Calculated properties

crystal & space group & system & functional & specific surface energy [J/m2] \\
\hline
(0 1 0) Sb3Te2Se2 surface & C2/m, no. 12 & 10.7 Å thick & PET-OMAD-S (machine-learned potential) & 0.4 \\